crystal; space group; method; calculated difference between the direct and fundamental band gaps (GLLB-SC) [eV]
AgInSeS; I212121; GLLB-SC; 0.00
perovskite SrSnO3; Pnma, no. 62; GLLB-SC; 0.04
CsHgSb; I4/mmm, no. 139; GLLB-SC; 0.40
orthorhombic ZnGeN2; Pna21; GLLB-SC; 0.00
wurtzite AlSb; -; GLLB-SC; 0.00
PtSnSe; Pca2_1, no. 29; GLLB-SC; 0.30